Computed values

r2SCAN meta-GGA gives a Zn atom (neighbours O at 1.90, 1.94, 2.03 and 2.09 Å; nearest metal In at 2.92 Å; 4.38 Å from the defect) at an O vacancy holding one H (charge 0; as H on metal; the missing O was bonded to 2 In, 1 Ga and 1 Zn; nearest metals Zn at 1.6 Å, In at 2.1 Å, In at 2.7 Å, Ga at 3.2 Å and Zn at 3.5 Å) in reduced-density amorphous InGaZnO4 (ρ = 5.53 g cm⁻³) (remark: a learned potential made the glass; this form is never the stable one in HSE06) a local s spin magnetization inside the PAW sphere of 0.002 electrons, a p component of the local spin magnetization in the PAW sphere of 0.001 electrons and a d component of the site-projected spin magnetisation (PAW sphere) of 0.002 electrons.